Computed values

r2SCAN gives V_O + H near the interface of a-Al2O3 on a-SiO2 (depth in a-Al2O3 = 5.2 Å, relative to interface 1) (remark: one site in one model; includes a wider rearrangement of the stack; a lower structure may be missing; the passivant doesn't stay bonded at the defect; its depth differs with its charge; not checked against measurements) a passivation reaction energy at the midgap Fermi level of amorphous Al2O3, chemical potential set by H2 molecules (negative if exothermic) of -0.59 eV.
HISS predicts that B on C's site with added H near the interface of SiO2 on the polar faces of 4H-SiC (6.4 Å into the 4H-SiC from interface 1, the Si face, (0001), of 4H-SiC against SiO2) (remark: one site in one model; not checked against measurements) has a ΔE_pass (molecular H2 reference, EF at 4H-SiC midgap, negative if exothermic) of 0.48 eV.
r2SCAN gives V_O+H near the interface of the HfO2/SiO2/Si(001) stack (model 2) (1.0 Å deep in a-SiO2 from interface 1 (top (001) surface of Si)) (remark: one site in one model; not checked against measurements) a reaction energy ΔE for passivation with a reservoir of H2 molecules (Fermi level in the middle of the silicon band gap, negative when exothermic) of 0.04 eV.
r2SCAN predicts that an O vacancy with added 2 H near the interface of monoclinic HfO2(001) on amorphous SiO2 (5.9 Å into the monoclinic HfO2 from interface 1) (remark: one site in one model; its depth differs with its charge; not checked against measurements) has a passivation reaction energy (negative if exothermic) exchanging atoms with H2 molecules (Fermi level at mid-gap of monoclinic HfO2) of -1.51 eV.